Task: estimate the r2SCAN result for a B–F defect pair (B_Ga–Fᵢ) in wurtzite GaN (space group P6₃mc, No. 186) (charge 0, C1 but nearly Cs symmetry, local vibrational mode: the 2nd highest of 7).
Answer: isotope shift of the harmonic wavenumber (¹⁰B in place of ¹¹B at the defect's B) 2.9 cm-1

Q: What does r2SCAN give for Ge on Y's site next to Si on Y's site in cubic Y2O3 (space group Ia-3) (charge 0, C1 symmetry, local vibrational mode: the 2nd highest of 4, mainly a stretch of O-Si) (remark: its lab check passed, but had no case like this)?
A: The isotope shift of the harmonic wavenumber (³⁰Si in place of ²⁸Si at the defect's Si) is -7.8 cm-1 and the isotope shift of the harmonic wavenumber (¹⁸O in place of ¹⁶O at an O 1.68 Å from the defect's Si) is -28.9 cm-1.